Calculated properties

crystal  method  energy of the broken-symmetry doublet relative to the quartet [kJ/mol]
gaseous CrCl3  ωB97M(2)//PBE0-D3(BJ)  81.9